- In2Ga3Sb5 in I-4m2, +1.6% biaxial strain in the (001) plane: vdW-DF-cx half-trace of the in-plane stress tensor (compression negative) 0.980 GPa